Simulation summary

| Compound | Symmetry | Case | Functional | DOS near EF (about ±0.2 eV) [states/eV per atom] |
|---|---|---|---|---|
| ordered Hf0.2Ti0.8N | Immm | (0 0 1) face, film thickness 22.9 Å | DFT-PBE | 0.450 |